RPBE on rescaled r2SCAN geometries run on cubic Ta (Im-3m, No. 229), neutral vacancy (remark: not checked against measurements) finished: E_form = 2.88 eV; vs experiment: Ta (Im-3m): vacancy formation energy 300 kJ/mol, or 3.11 eV
r²SCAN run on V2AlC (P63/mmc), neutral C vacancy, removed C referred to the pure element (remark: not checked against measurements) finished: E_form = 2.68 eV
RPBE on rescaled r2SCAN geometries run on trigonal W2C (P-31m, No. 162), neutral vacant C site, most favorable of the nonequivalent C sites, with pure C as the reference for the removed atom (remark: not checked against measurements) finished: E_form = 0.08 eV
r2SCAN+rVV10 on rescaled r2SCAN geometries run on IrAl (Pm-3m), neutral Ir vacancy, removed Ir referred to the pure element (remark: not checked against measurements; the real crystal is probably full of vacancies, unlike this ideal one) finished: E_form = 0.73 eV
r2SCAN+rVV10 on rescaled r2SCAN geometries run on cubic Ni3Si (Pm-3m, No. 221), neutral vacant Ni site, with pure nickel as the reservoir for the removed atom (remark: not checked against measurements) finished: E_form = 1.67 eV
r²SCAN run on hexagonal Ti2AlC (P63/mmc, No. 194), neutral vacant Al site, with pure aluminum as the reservoir for the removed atom (remark: not checked against measurements) finished: E_form = 3.06 eV
RPBE on rescaled r2SCAN geometries run on hexagonal Ru (P63/mmc, No. 194), neutral vacancy (remark: not checked against measurements) finished: E_form = 2.64 eV
r²SCAN run on Ni2Si (Pnma), neutral Si vacancy, removed Si referred to the pure element (remark: not checked against measurements) finished: E_form = 2.07 eV